## ZrMnPt6 (space group P4/mmm), elements: Mn and Pt
r²SCAN results
ΔE for the lowest-energy Mn↔Pt site swap: 1.40 eV